{"compound": "Hf3TiO8", "space_group": "Immm", "system": "+3% uniaxial strain along [100]", "method": "PET-OMat-S (machine-learned potential)", "volume [Å^3/atom]": 12.3}
{"compound": "intermetallic MnFe4", "space_group": "I4/mmm, tetragonal", "system": "+2% biaxial strain in the (001) plane", "method": "PBE", "remark": "doubtful", "volume [Å^3/atom]": 11.6}